Within r2SCAN+rVV10, the 5-cation-layer free-standing R3 HfO₂(111) slab (hkl for a 5.1 × 5.1 × 5.1 Å cell, adsorbate-free, P+ and P− faces assigned as cut) (remark: not checked against measurements) is found to have a bulk energy of the parent phase with respect to monoclinic P21/c bulk of 189.1 meV per cation.

Within r2SCAN+rVV10, a free-standing (101) film of 8 cation layers cut from polar orthorhombic (Pca21) ZrO2 (polar axis c, with 1 × (O²⁻ added on the positive face and O²⁻ taken off on the negative face) per 37 Å² cell) (remark: not checked against measurements) is found to have a bulk energy of the parent phase with respect to monoclinic P21/c bulk of 34.8 meV per cation, an electron potential energy in vacuum outside the positive polar surface minus that outside the negative one of 1.21 eV and an ionisation energy change ΔIE from the bare film (bulk band-edge reference, two-face average) of -0.64 eV.